DFT results

formula & case & method & remark & result \\
\hline
thermal ALD of TiSi2 on Si-terminated C54-TiSi2(111) from TiCpCl3, then SiH4, then H2 & doses: 10 Pa for 2 s then 100 Pa for 10 s then 100 Pa for 10 s, with 5 s purges & a mean-field microkinetic model on r2SCAN+rVV10//rev-vdW-DF2 (worse than guessing on published processes) & this model missed its lab check; the model has no sink for the precursor's carbon, so any that stays limits growth; saturation is unsure, as dense layers rebuild the surface; no growth of TiSi2, with solid SiC favoured; that may be false, as this functional puts deposition too far uphill; not yet steady & net Si growth per cycle (300 °C) 0.0057 atoms/nm²; net Ti growth per cycle (300 °C) 0.00 atoms/nm² \\
thermal ALD of WSi$_2$ on Si-terminated tetragonal WSi$_2$(112) using WCl$_6$ and then SiH$_3$Cl & doses: 10 Pa for 2 s then 100 Pa for 10 s, with 5 s purges & a mean-field microkinetic model on rev-vdW-DF2 (worse than guessing on published processes) & this model missed its lab check; some by-products' volatility is assumed; whether it grows is reversed if a metal atom can join or leave the film with one halogen; saturation is unsure, as dense layers rebuild the surface; by-products leave only because the model's crowding weakens their binding; self-limited growth; the amount may depend on the film's assumed reach & net Si growth per cycle (300 °C) 1.5 atoms/nm²; net W growth per cycle (300 °C) 0.77 atoms/nm²; net Si growth per cycle (400 °C) 5.8 atoms/nm²; net W growth per cycle (400 °C) 2.9 atoms/nm² \\